Co1 S5 Sb2 Sr1 in No. 14
functional: DFT (r2SCAN)
formation energy: -0.81 eV per atom

HfAuGa in Pnma
functional: DFT (r2SCAN)
formation energy: -0.56 eV per atom

Au1 Nb1 Se4 in No. 12
functional: r²SCAN+rVV10
formation energy: -0.53 eV per atom

ZrCo2Ag in P3
functional: DFT (r2SCAN)
formation energy: -0.14 eV per atom

Fe3 O7 Ta1 in No. 166
functional: r²SCAN+U+rVV10
formation energy: -2.00 eV per atom

Mg2 Mn1 N4 Ru1 in No. 123
functional: DFT (r2SCAN)
formation energy: -0.37 eV per atom

GaMoO2 in P-6m2
functional: DFT (r2SCAN)
formation energy: -1.40 eV per atom

As4 Ca8 Co3 Ga4 Mn1 O12 in No. 111
functional: DFT (r2SCAN)
formation energy: -2.08 eV per atom

Cu3 Ni1 Pd4 in No. 229
functional: DFT (r2SCAN)
formation energy: -0.08 eV per atom

B1 O6 Sn2 V1 in No. 2
functional: r²SCAN+rVV10
formation energy: -2.19 eV per atom

Co1 Ga1 Ge1 O5 in No. 129
functional: r²SCAN+U
formation energy: -1.49 eV per atom

C2 Pt1 S2 Sr5 in No. 63
functional: DFT (r2SCAN)
formation energy: -1.18 eV per atom